First-principles data

Crystal, Space group, System, Functional, Result, experiment
trigonal LiSc2O3, #164, spin-orbit: if heavy, linear response in r²SCAN, electron-phonon coupling constant λ 1.43, -
monoclinic CoFeAu2O4, #10, -, r²SCAN+U, crystal density 10.14 g/cm³; energy above the convex hull of competing phases 28 meV atom⁻¹, -
SrC3Cl, P21/m, -, r2SCAN meta-GGA, bulk elastic modulus 100 GPa, -
tetragonal FeNi2Pt, #123, -, r2SCAN meta-GGA, shear modulus of elasticity 107 GPa; E 276 GPa, -
rhombohedral SrThAs2, #166, (10-14) surface, r²SCAN+rVV10, VBM depth below vacuum 4.0 eV, -
Li2La2PdPt3O8, Pmm2, -, r2SCAN meta-GGA, calculated band-gap energy 0.0 eV, -
hexagonal Tc, #194, -, r2SCAN meta-GGA, magnetic moment per atom 0.0 μB/atom, -
NbSiB, Pmmm, -, r2SCAN meta-GGA, volume 12 A^3/atom, -
TiNb2C3, Immm, (001) surface, r2SCAN meta-GGA, WF 3.6 eV, -
trigonal Sr3TiV2O9, #164, (01-12) surface, r2SCAN meta-GGA, WF 3.3 eV, -
hexagonal Hf3BeB4C, #187, -, r2SCAN meta-GGA, crystal density 11.15 g/cm³; energy above the convex hull of competing phases 44 meV atom⁻¹; atomization energy per atom 7.06 eV per atom; DOS at EF 0.09 per eV per atom, -
orthorhombic Fe3As, #63, -, r2SCAN meta-GGA, "largest atomic magnetic moment 2.88 μ_B; magnetisation μ0M 1.79 T; Fermi-level spin polarization magnitude 16 %; lowest energy among non-FM spin configurations, referenced to FM 19 meV per magnetic atom", -
Y2O(TeO3)2, P42/ncm, -, r2SCAN meta-GGA, bulk elastic modulus 110 GPa, -
monoclinic CsCu2NbTe4, #5, -, r²SCAN+rVV10, shear modulus of elasticity 11 GPa; E 29 GPa, -
orthorhombic CsKMgBr2Cl2, #26, temperature: 300, "Boltzmann equation in PET-MAD, on a structure that the potential relaxed and DFT didn't", "coherence (tunnelling) conductivity normalised to total κL at 300 K (BTE, MLIP force constants) 40.26 %; 4-phonon scattering normalised by total scattering for heat-transporting modes at 300 K (phonon Boltzmann equation, MLFF) 11.5 %; MFP below which phonons contribute 50% of κ_lat at 300 K (ML potential, BTE) 5.7 nm; lattice thermal conductivity along the a axis at 300 K from the Boltzmann transport equation with a machine learning interatomic potential 0.77 W/m·K; b-axis lattice thermal conductivity at 300 K (machine-learned interatomic potential, phonon BTE) 0.36 W/m·K; lattice thermal conductivity along [001] at 300 K obtained by solving the BTE with MLIP force constants 0.34 W/m·K", -
monoclinic MgAs4, #14, "wavelength: 850, thickness: 600, diameter: 5, bias: 1.2, gap: HSE06, bands: hse06", AMSET (on HSE06's bands), photodiode electron mobility μn 214.7 cm2/V·s; hole mobility in the photodiode 203.9 cm2/V·s, -
rhombohedral Na3PdC2, #166, -, r2SCAN meta-GGA, 633 nm reflectivity contrast between light polarizations 5 points, -
SiC, R-3m, -, r2SCAN meta-GGA, bulk elastic modulus 222 GPa, "SiC (3C, F-43m): bulk modulus 227 GPa (Raman)"
rhombohedral CdSb2I2, #166, temperature: 300, r²SCAN+D4, "r2SCAN-BTE phonon thermal conductivity at 300 K, maximised over all directions 2.70 W/m·K; average LTC at 300 K excluding isotope scattering, from r2SCAN Boltzmann transport calculations 1.86 W/m·K; four-phonon scattering rate of heat-carrying phonons normalized to their total rate at 300 K (Boltzmann equation, r2SCAN functional) 16.0 %; phonon MFP at 50% of cumulative κL at 300 K from the Boltzmann transport equation with r2SCAN 16.9 nm; lattice thermal conductivity κa at 300 K from r2SCAN BTE calculations 2.70 W/m·K; BTE-calculated b-direction phonon thermal conductivity κph at 300 K in r2SCAN 2.70 W/m·K", -
cubic YHf3C4, #221, -, r2SCAN meta-GGA, crystal density 10.54 g/cm³; energy above the convex hull of competing phases 162 meV atom⁻¹; atomization energy per atom 7.51 eV per atom; DOS at EF 0.28 per eV per atom, -
Ga2GeO5, Imm2, -, r2SCAN meta-GGA, crystal density 5.68 g/cm³; energy above the convex hull of competing phases 39 meV atom⁻¹; atomization energy per atom 4.88 eV per atom, Ga2GeO5 (Pnnm): density 4.98 g/cm³
CsAlSeS, P21/c, temperature: 300, r2SCAN meta-GGA, lattice thermal conductivity along [001] at 300 K obtained by solving the BTE with r2SCAN force constants 2.10 W/m·K, -
OsTe3, Pnnm, -, "r²SCAN+rVV10, with independent particles", optical constant k of the film at 365 nm 2.29; 365 nm refractive index (RI) of the film 3.30, -
trigonal Li2Ag4Te3, #156, -, r²SCAN+D4, crystal density 6.38 g/cm³; energy above the convex hull of competing phases 33 meV atom⁻¹, -